Q: What does hybrid DFT (HSE06) give for Li3PTe4 (I-43m) (remark: doubtful: it includes the strain energy of another functional's geometry)?
A: The energy of formation is -0.5 eV per atom.